Computed values

crystal, symmetry, method, result
RbScHBP₂O₉, "P-1, no. 2", r²SCAN, C11 120 GPa; C12 35.7 GPa; C13 39.4 GPa; C22 83.7 GPa; C23 53.8 GPa; C33 106 GPa
Ti₂NiSb, "P2₁/m, no. 11", r²SCAN, electric field gradient Vzz at Ni -4.09 ×10²¹ V/m²; η of the EFG at Ni 0.70; magnitude of the Ni quadrupole coupling constant 16.0 MHz; highest nuclear quadrupole resonance frequency of nickel 8.65 MHz; electric field gradient Vzz at Sb 2.22 ×10²¹ V/m²; η of the EFG at Sb 0.94
V₁₂Al₃Ge, "Pmmm, no. 47", r²SCAN, D(EF) 1.06 per eV per atom
Ca₂Ag₄ZnGa₃, "P-4m2, no. 115", r²SCAN, average Bader volume of Ca 14.9 Å^3; average Bader volume of Ag 23.9 Å^3; average Bader volume of Zn 17.7 Å^3; average Bader volume of Ga 20.4 Å^3